Simulation summary

solid Co(SiF3)(CO)4, molecular crystal, space group Cmce, 4 formula units per primitive cell
functional: rev-vdW-DF2
d_avg(Co–C): 1.788 Å
d_avg(Co–Si): 2.234 Å
intermolecular d_min(F···C): 3.05 Å
shortest intermolecular d(F···F): 2.86 Å
intermolecular d_min(Si···O): 3.63 Å
intermolecular d_min(Co···F): 3.60 Å

α-AlF3 (R-3c), As on Al's site
functional: HSE06 hybrid DFT
maximum stable charge state: 2 e
lowest stable charge state: -3 e